Computed values

Calculations on a (321) slab of petzite (Ag3AuTe2) with r2SCAN+rVV10 yield a surface formation energy of 0.53 J/m².

Calculations on the (10$\bar{1}$) facet of Mg$_5$CdS$_6$ (No. 12) with r²SCAN yield a surface formation energy of 0.47 J/m².

With r2SCAN+rVV10, we obtain for the (011) facet of TeSe (No. 1) a surface formation energy of 0.27 J/m².

Calculations on the (001) facet of LiY$_3$Te$_4$ (No. 139) with r2SCAN+rVV10 yield a surface formation energy of 0.53 J/m².

With r2SCAN+rVV10, we obtain for the (111) surface of In4BiP3 (Amm2) a surface formation energy of 0.70 J/m².

With r²SCAN, we obtain for the (001) surface of Mn2Fe3Al3 (Immm) a surface formation energy of 1.83 J/m².

With r²SCAN, we obtain for the (211) facet of SrCdF$_4$ (No. 88) (remark: perhaps lowered by a distortion) a surface formation energy of 0.59 J/m².

With r²SCAN, we obtain for the (105) facet of Th$_5$AsS$_4$ (No. 71) a surface formation energy of 0.86 J/m².